We ran r2SCAN+D3(BJ)-ATM on Mg4Se2I3Br (space group Cm) and found that its mean atomic volume is 28 Å^3/atom.
When TiCoIrPt (space group P4_222) is calculated with DFT-r2SCAN, the formation energy per atom is -0.4 eV per atom.
When CH7N7O4 (space group Pc) is calculated with DFT (LDA) (remark: doubtful), the orientationally averaged effective hole mass (harmonic average) is 4.581 m_e.
We ran HSE12s on Ca8Co (space group Fm-3m) (+0.75% axial strain in the [110] direction) and found that its mean atomic volume is 39 Å^3/atom.
We ran PBEsol+SOC on CuHfF6 (space group R-3) and found that its largest local spin magnetic moment μ_spin is 0.773 Bohr magnetons and its maximum absolute m_orb over all atomic sites is 0.124 Bohr magnetons.
When KCdCO3H (space group P-6m2) (in the KCdCO3F lattice) is calculated with PBEsol+D3(BJ), the calculated minimum direct energy gap is 1.509 eV.
We ran DFT-PBEsol on BaTa7O9 (space group P4/mmm) and found that its c33 is 403.4 GPa, its c44 is 116.0 GPa, its Poisson's ratio ν_H in the Hill approximation is 0.243, its longitudinal wave velocity of the polycrystalline aggregate is 5.999 km s⁻¹, its transverse wave speed c_T in a polycrystalline solid is 3.494 km s⁻¹ and its Debye temperature derived from elastic moduli is 495.3 K.
When BePb3S3Se (space group Pmmm) is calculated with DFT-HSE06, the calculated electronic band gap is 0.0 eV.
We ran BLYP on LaIrCoO6 (space group P312) (at 4 gigapascals) and found that its magnetization M is 0.3 μB/atom.
When TaW2Ti4Mo2 (space group C2/m) is calculated with DFT-r2SCAN, the mean atomic volume is 16 Å^3/atom.
When HfMoCN (space group P3m1) is calculated with DFT-PBEsol, the mean atomic volume is 11 Å^3/atom.
We ran r2SCAN+D4 on Mg4CdZnS6 (space group P2/m) (at 2 gigapascals) and found that its mean atomic volume is 17 Å^3/atom.
We ran PET-OMAD-S (machine-learned potential) on MgHgCdSe3 (space group P3m1) and found that its bulk modulus B_0 is 49 GPa.
We ran MACE-MPA-0 (machine-learned potential) on La2Sc4P2S (space group Cm) and found that its polycrystalline shear modulus in the Voigt-Reuss-Hill approximation is 30.15 GPa, its Young's modulus E in the Hill approximation is 76.66 GPa, its Poisson's ratio ν_H in the Hill approximation is 0.271, its longitudinal wave velocity of the polycrystalline aggregate is 4.668 km s⁻¹, its transverse wave speed c_T in a polycrystalline solid is 2.616 km s⁻¹ and its Debye temperature derived from elastic moduli is 304.4 K.
We ran MACE-MPA-0 (machine-learned potential) on Ti5Ta4Ir (space group P4/mmm) and found that its polycrystalline shear modulus in the Voigt-Reuss-Hill approximation is 28.01 GPa, its Young's modulus E in the Hill approximation is 79.00 GPa, its c11 is 174.2 GPa, its c12 is 154.4 GPa, its c13 is 126.1 GPa and its c33 is 169.1 GPa.
We ran DFT-PBEsol on Pb2STe (space group R3m) (R3m order with 38% unlike pairs) and found that its formation energy per atom is -0.4 eV per atom.